Simulation summary

[rev-vdW-DF2] the reaction PtO(CH2CHCH2)* → PtO* + CH2CHCH2* on Pt(111) (remark: DFT didn't follow the whole path): d_TS(Pt-C), breaking bond = 2.21 Å, ν‡ (magnitude of the imaginary frequency, fixed slab) = 308 1/cm, Q_ads^TS (Bader, net) = -0.32 e, ZPE correction to E_a,fwd = -0.06 eV